DFT results

monoclinic HfO₂ (P2₁/c, #14), interstitial oxygen, net spin 1 μB at charge -1 and 0 μB at charge -2; DFT-HSE06 (remark: one charge is never the lowest (negative U); such values missed their lab check); relaxation energy (charge -1, from the geometry of charge -2): 1.55 eV; Huang Rhys factor (charge -1, from the geometry of charge -2): 54; effective phonon energy (charge -1, along the -1/-2 configuration coordinate): 25 meV; relaxation energy (charge -2, from the geometry of charge -1): 1.92 eV; Huang Rhys factor (charge -2, from the geometry of charge -1): 63; effective phonon energy (charge -2, along the -1/-2 configuration coordinate): 27 meV